Computed values

With r2SCAN-D4//ωB97X-D3(BJ), we obtain for the FeBr + CO dissociation channel of the isolated FeBr(CO) molecule (remark: not checked against measurements; a ground state's spin is unsure) a dissociation energy at 0 K of 2.16 eV.
With r2SCAN-D4//ωB97X-D3(BJ), we obtain for the gas-phase dissociation AlH3(SMe2) → AlH2(SMe2) + H (remark: not checked against measurements) a dissociation energy at 0 K of 3.46 eV.